Computed values

Within DFT (PBE), hexagonal V₂W₃SiC₄ [P6̄m2] is found to have an E_form of -0.25 eV per atom.

trigonal Na₄BaO₃ [P3m1] was studied in r2SCAN meta-GGA, where its E_form equals -1.61 eV per atom.

orthorhombic K₂CuO₂ [Immm] was studied in r2SCAN meta-GGA, where its E_form equals -1.15 eV per atom.

trigonal stannous chloride (SnCl₂) [P3] was studied in optB86b-vdW, where its E_form equals -1.21 eV per atom. In the lab, SnCl2 (Pnma) shows a formation enthalpy of -325 kJ/mol (298 K).

orthorhombic Co₆AsP₂ [Amm2] was studied in r2SCAN meta-GGA, where its E_form equals -0.23 eV per atom.

Within r2SCAN meta-GGA, tetragonal LiOsMoO₆ [P4̄2₁m] is found to have an E_form of -1.78 eV per atom.

Within HSEsol, monoclinic SrCaP₂Se₆ [Pc] is found to have an E_form of -1.07 eV per atom.

Within r²SCAN+D4, monoclinic disulfur difluoride (S₂F₂) [C2] is found to have an E_form of -0.96 eV per atom.

trigonal Hf₂CCl₂ [P3̄m1] was studied in HSE06+D3, where its E_form equals -1.66 eV per atom.

Within r2SCAN meta-GGA, orthorhombic LaFeC₂ [Amm2] is found to have an E_form of -0.21 eV per atom.

triclinic PbPdF₈ [P1̄] was studied in r2SCAN meta-GGA, where its E_form equals -1.70 eV per atom.

orthorhombic MnFe₂Se₄ [I222] was studied in r2SCAN meta-GGA, where its E_form equals -0.53 eV per atom.

tetragonal La₂RuOsGe₂ [P4̄m2] was studied in r2SCAN meta-GGA, where its E_form equals -0.65 eV per atom.

TlOF [Fddd] was studied in r2SCAN meta-GGA, where its E_form equals -1.35 eV per atom.

Within HSE06+D3, monoclinic Mo₂(OH)Cl₅ [Pm] is found to have an E_form of -1.14 eV per atom.

Within r²SCAN+U, rhombohedral MgV₄O₅ [R3m] is found to have an E_form of -2.27 eV per atom.